We ran DD-RSH-CAM on an interstitial Ag atom (Ag_i) in tetragonal Al2SbAs [#115] (an ordered alloy) and found that its distance from the Ag atom to its nearest neighbour, Al (charge +1) is 2.72 Å.